[PBEsol] an NbOI2-type monolayer of NbOI2, at -2% strain along the metal-oxygen chain axis with the other axis held, relaxed from a polar start (remark: the same calculation in r2SCAN+rVV10 missed its lab check; it has no polar well): polar displacement of the metals along the metal-oxygen chain axis = 0.000 Å
[r2SCAN+rVV10] two-dimensional NbOBr₂ monolayer with the NbOI₂-type lattice, +2% in-plane biaxial strain, relaxed starting from a polar phase (remark: this method missed its lab check): polar displacement of the metals along the metal-oxygen chain axis = 0.178 Å